DFT results

compound	space group	case	method	remark	result
FeSi-type RuGe	-	substitutional osmium on the ruthenium site (Os_Ru), 1 in 16	SOGGA	-	calculated gap between filled and empty levels 0.114 eV
AlIn6P6As	No. 160	neutral phosphorus-site vacancy (V_P) (site 2 of 6), 42-atom cell	HSE06	-	calculated gap between filled and empty levels 0.000 eV; largest spin moment on one atom 0.118 μB
FeC6N6H8O2	No. 12	substitutional silicon on the nitrogen site (Si_N) (next to 2 C), 1 in 12	HISS	-	calculated gap between filled and empty levels 2.116 eV; net spin moment of the cell 7 μB; largest spin moment on one atom 3.633 μB
In5GaP3Sb3	P3m1	Se substituting for Sb (site 1 of 3), 1 in 9	mBEEF	-	calculated gap between filled and empty levels 0.000 eV
NbGaBa2O6	No. 123	substitutional fluorine on the oxygen site (F_O) (next to 1 Ga and 1 Nb), 1 in 24	HSE06	-	calculated gap between filled and empty levels 0.000 eV
Ag2GeS2Te	No. 44	-	PBEsol+D3(BJ)	-	calculated gap between filled and empty levels 0.000 eV
In2Ga2PAs3	C2	Si substituting for P, 1 in 4	AM05	-	calculated gap between filled and empty levels 0.000 eV
Cd3HgS3Te	Pmm2	Cl substituting for S (site 2 of 3), 8.33% Cl	LDA	-	calculated gap between filled and empty levels 0.000 eV
Sn4MgTe5	No. 12	substitutional indium on the tin site (In_Sn) (site 2 of 2), 1 in 12	HSE06	-	calculated gap between filled and empty levels 0.000 eV
kesterite-type ZnCu2GeTe4	-	substitutional calcium on the zinc site (Ca_Zn), 1 in 4	HSE06	-	calculated gap between filled and empty levels 0.797 eV
Ga3InTeSe3	No. 156	substitutional iodine on the selenium site (I_Se) (site 2 of 3), 1 in 12	BEEF-vdW	-	calculated gap between filled and empty levels 0.000 eV
Sr3Ba3As4P2	No. 189	substitutional yttrium on the barium site (Y_Ba), 1 in 9	PBEsol	-	calculated gap between filled and empty levels 0.000 eV
HgCdRbCsSb2	No. 156	substitutional gallium on the mercury site (Ga_Hg), 1 in 4	PBEsol	doubtful: the moment doesn't fit the electron count, so bands are partly filled on this k-mesh	calculated gap between filled and empty levels 0.000 eV
silver indium diselenide (AgInSe2)	No. 166	substitutional aluminum on the silver site (Al_Ag), 1 in 7	HSE06	-	calculated gap between filled and empty levels 0.000 eV
tetragonal scheelite BiVO4	I41/a	In substituting for V, 1 in 4	PBEsol	-	calculated gap between filled and empty levels 0.418 eV
Ga2V3C	No. 213	substitutional silicon on the gallium site (Si_Ga), 1 in 8	HSE06	-	calculated gap between filled and empty levels 0.000 eV
stannite-type CZTSe	-	substitutional scandium on the copper site (Sc_Cu), 1 in 10	HSE06	-	calculated gap between filled and empty levels 0.000 eV
Hg2CdTe3	No. 6	substitutional gallium on the mercury site (Ga_Hg) (site 3 of 4), 1 in 8	r²SCAN	-	calculated gap between filled and empty levels 0.000 eV
ZB indium(III) arsenide	-	substitutional chlorine on the arsenic site (Cl_As), 1 in 16	HSE06	-	calculated gap between filled and empty levels 0.000 eV
LiK2BO3	No. 5	substitutional beryllium on the boron site (Be_B), 1 in 4	DD-r²SCANH	-	calculated gap between filled and empty levels 4.928 eV; net spin moment of the cell 1 μB; largest spin moment on one atom 0.601 μB
BiSb11Te12	No. 12	far pair	HSE06+D3(BJ)	doubtful: the k-points may have missed a band edge, or a crossing of bands	calculated gap between filled and empty levels 0.048 eV
SnCdPSb	No. 24	substitutional aluminum on the tin site (Al_Sn), 1 in 8	LDA	-	calculated gap between filled and empty levels 0.000 eV
pyrite-type lead(IV) oxide	-	substitutional zinc on the lead site (Zn_Pb), 12.5% Zn	HSE06	doubtful: the moment doesn't fit the electron count, so bands are partly filled on this k-mesh	calculated gap between filled and empty levels 0.000 eV; net spin moment of the cell 2.25 μB; largest spin moment on one atom 0.360 μB
InTi3N	No. 166	-	HSE06	-	calculated gap between filled and empty levels 0.000 eV